DFT results

[GGA-PBE] CdMg₂Pb (Pmm2) (remark: doubtful: the k-mesh, or the interpolation on it, may be too coarse): density of states N(E) averaged over approximately EF ± 0.2 eV = 0.355 states/eV per atom, average band velocity magnitude at EF = 9.649 10⁵ m/s
[GGA-PBE] As (Pm-3m): density of states N(E) averaged over approximately EF ± 0.2 eV = 0.420 states/eV per atom, average band velocity magnitude at EF = 16.33 10⁵ m/s
[DFT-LDA] C₂N₃Nb₃Ta₂ (Amm2), +1% biaxial strain parallel to (001): density of states N(E) averaged over approximately EF ± 0.2 eV = 0.480 states/eV per atom, strain energy per atom = 4.998 meV per atom, average in-plane stress (tensile positive) = 7.266 GPa
[DFT-LDA] NiRu (R3̄m): density of states N(E) averaged over approximately EF ± 0.2 eV = 1.371 states/eV per atom, average band velocity magnitude at EF = 3.603 10⁵ m/s